Calculated properties

crystal & symmetry & functional & result \\
\hline
YNb2Mn9 & C2/m & r²SCAN & mean Y Bader volume 15.3 Å3; mean Nb Bader volume 17.7 Å3; mean Mn Bader volume 15.4 Å3 \\
Na$_{3}$Fe$_{2}$Se$_{4}$ & Pnma & r²SCAN & mean Na Bader volume 10.1 Å3; mean Fe Bader volume 13.2 Å3; mean Se Bader volume 38.7 Å3 \\
V$_{4}$CrMn$_{5}$ & P4/mmm & r²SCAN & mean V Bader volume 11.8 Å3; mean Cr Bader volume 13.4 Å3; mean Mn Bader volume 14.9 Å3 \\
Cs$_{2}$UO$_{2}$Cl$_{4}$ & C2/m & r²SCAN+rVV10 & mean Cs Bader volume 36.4 Å3; mean U Bader volume 16.1 Å3; mean O Bader volume 18.8 Å3; mean Cl Bader volume 32.1 Å3 \\